Calculated properties

Task: estimate the RPBE on rescaled r2SCAN geometries result for interstitial F in WSi2 in I4/mmm (under 1 bar of F2, if no compound forms) (remark: not checked against measurements).
Answer: base-10 logarithm of the solid solubility of fluorine at 100 °C in atoms per matrix atom -47.6, base-10 logarithm of the solid solubility of fluorine at 400 °C in atoms per matrix atom -28.1 and base-10 logarithm of the solid solubility of fluorine at 800 °C in atoms per matrix atom -19.0

Task: estimate the RPBE on rescaled r2SCAN geometries result for interstitial F in RuTi in Pm-3m (under 1 bar each of HF and H2, if no compound forms) (remark: not checked against measurements).
Answer: base-10 logarithm of the solid solubility of fluorine at 100 °C in atoms per matrix atom -55.3, base-10 logarithm of the solid solubility of fluorine at 400 °C in atoms per matrix atom -32.4 and base-10 logarithm of the solid solubility of fluorine at 800 °C in atoms per matrix atom -21.7